Calculated properties

Compound	Space group	System	Method	E_vac − E_F [eV]
AgIn	Pnma	(001) surface	r2SCAN	3.98
YZrNi8B2	P6/mmm	(10-11) surface, no spin	r2SCAN	4.12
orthorhombic Cr2B3 (131) surface	Cmcm, No. 63	-	r2SCAN	4.96
tetragonal In4PbBi3 (111) surface	I4/mcm, No. 140	-	r2SCAN+rVV10	4.11
hexagonal Zr5CuBi3 (21-30) surface	P6_3/mcm, No. 193	-	r2SCAN+rVV10	3.99
monoclinic Ti5Bi (001) surface	P2_1/m, No. 11	-	r2SCAN+rVV10	3.99
monoclinic Eu2Zn2As3 (100) surface	C2/m, No. 12	-	r2SCAN+rVV10	4.20
orthorhombic GdPd5 (111) surface	Cmmm, No. 65	-	r2SCAN	4.12
η-Ta2N3 (101) surface	-	-	r2SCAN	5.18
MgPt5Si	P4/mmm	(111) surface	r2SCAN	4.95
Ca3Ga11	Immm	(123) surface	r2SCAN	3.85
orthorhombic Sc2ZnN (001) surface	Cmcm, No. 63	-	r2SCAN	3.52
trigonal Y3PtAg2 (11-20) surface	P-3m1, No. 164	-	r2SCAN	3.33
tetragonal Co5Ni4 (301) surface	I4/mmm, No. 139	-	r2SCAN	4.97
tetragonal Li2Sr2Nb3O10 (001) surface	I4/mmm, No. 139	-	r2SCAN	2.52
tetragonal Ti2AlSb3 (112) surface	P-4m2, No. 115	-	r2SCAN	4.36
trigonal YRu2O6 (10-11) surface	P-31m, No. 162	-	r2SCAN	5.44
Nb3WMo6	P21/m	(111) surface	r2SCAN	3.94
orthorhombic ZrNbGe (101) surface	Pnma, No. 62	-	r2SCAN	3.80
orthorhombic Sc2WRu3 (131) surface	Cmmm, No. 65	-	r2SCAN	4.29
cubic ZrCu2Cd (331) surface	Fm-3m, No. 225	-	r2SCAN	4.23
tetragonal Sc5Co2Ir (001) surface	I4/mcm, No. 140	-	r2SCAN	3.54
La3Pd2Tl3	P-62m	(10-10) surface	r2SCAN+rVV10	3.54
orthorhombic ZrMoGe (001) surface	Pnma, No. 62	-	r2SCAN	4.15
V5Ga2C3	R-3m	(01-12) surface	r2SCAN	4.27
Pd7In5	C2/m	(010) surface	r2SCAN	4.51
orthorhombic Hf3Ni4As4 (100) surface	Immm, No. 71	spin polarization neglected	r2SCAN	4.15
orthorhombic HfPdGe (101) surface	Pnma, No. 62	-	r2SCAN	4.01
cubic V6OsSi (210) surface	Pm-3, No. 200	-	r2SCAN	4.12
orthorhombic Hf2ZrAs (021) surface	Cmcm, No. 63	-	r2SCAN	3.75
monoclinic Ti3Pt7 (11-2) surface	C2/m, No. 12	-	r2SCAN	5.03
orthorhombic Sc5Ni4Si6 (013) surface	Immm, No. 71	spin polarization neglected	r2SCAN	3.66